First-principles data

| compound | space group | system | method | ΔE_ads(CO) at the HSE06-D4 level [eV] |
|---|---|---|---|---|
| AlCa3As3(100) surface | Pnma | - | the study of adsorption in HSE06+D4 (starting from r²SCAN's structures) | -0.56 |
| BaSrTi2O6 | P4/mmm | (101) surface | the study of adsorption in HSE06+D4 (starting from r²SCAN's structures) | -0.43 |
| W9S16(001) surface | Cmcm | slab: large | the study of adsorption in HSE06+D4 (starting from r²SCAN+rVV10's structures) | -1.02 |
| HfAgYSe4(110) surface | P4122 | slab: large | the study of adsorption in HSE06+D4 (starting from r²SCAN's structures) | -0.77 |
| Y2AlCr2F15 | R-3c | (10-110) surface | the study of adsorption in HSE06+D4 (starting from r²SCAN's structures) | -1.08 |
| TlPSeS2 | Immm | (110) surface | the study of adsorption in HSE06+D4 (starting from r²SCAN+rVV10's structures) | -0.16 |
| AgMg3PdP3O12(010) surface | Imma | - | the study of adsorption in HSE06+D4 (starting from r²SCAN+rVV10's structures) | -0.44 |
| In4SrBa5O12(010) surface | Cmmm | slab: large | the study of adsorption in HSE06+D4 (starting from r²SCAN's structures) | -0.83 |